- aqueous cleavage of the Si-C bond of the corner unit SiH-CH<sub>2</sub> of the Si<sub>4</sub>(CH<sub>2</sub>)<sub>6</sub> cage, H-terminated at its other corners (cluster model of SiC), by HF<sub>2</sub>⁻, 1 M etchant, +3 explicit H2O, direct reaction, no adduct formed: PBE0-D3(BJ)/SMD//B3LYP-D4 (remark: this method missed its lab check; the change with temperature is unreliable) log10(k<sub>Eyring</sub>/s⁻¹) per bond at 80 °C with 1 mol/L etchant -13.3
- the aqueous oxidation of the Si-Ge bond of Si(OH)2-Ge on an edge of a ten-atom cage cut from silicon and capped with H, as on a (100) face, with Si elsewhere (a cluster model of SiGe) by HO2⁻, 3 further explicit waters, etchant at 1 mol/L, multistep oxidation: r2SCAN-D4/SMD//B3LYP-D4 (remark: this method missed its lab check; the change with temperature is unreliable; ωB97M-V's barriers for Ge and SiGe are far above those from measured etch rates) log10(k<sub>Eyring</sub>/s⁻¹) per bond at 80 °C with 1 mol/L etchant 6.5
- Si-N bond breaking by H2O (H<sub>3</sub>PO<sub>4</sub>-assisted, aqueous, Si3N4 cluster model SiF<sub>3</sub>-NHSiF<sub>3</sub>), microsolvated by 3 extra waters, 1 mol/L etchant, associative route: ωB97M-V/C-PCM//B3LYP-D4 (remark: this method missed its lab check; the change with temperature is unreliable; ωB97M-V's Si-N barriers are far below those from measured etch rates) log10(k<sub>Eyring</sub>/s⁻¹) per bond at 80 °C with 1 mol/L etchant 4.1, log10(k<sub>Eyring</sub>/s⁻¹) per bond at 160 °C with 1 mol/L etchant 3.5
- aqueous oxidation of the Si-H bond of Si-H on the dimer of a nine-atom cage cut from Si(100) and capped with H (a cluster model of silicon) by H2O2 with HCl, 3 extra explicit H2O, preassociated etchant at 1 mol/L, concerted oxidation: r2SCAN-D4/SMD//B3LYP-D4 (remark: this method missed its lab check; the change with temperature is unreliable) log10 of the Eyring rate constant per bond (s⁻¹) at 80 °C and 1 M preassociated etchant -0.3